DFT results

r2SCAN run on CaPdIn5 [P4/mmm] finished: lattice parameter a = 4.710 angstrom, c-axis lattice parameter = 7.506 angstrom